SrPdZnGa2 [I-4m2], neutral Zn-on-Pd antisite, 25-atom cell by r²SCAN → density of states within about 0.4 eV of the Fermi energy 0.429 states/eV per atom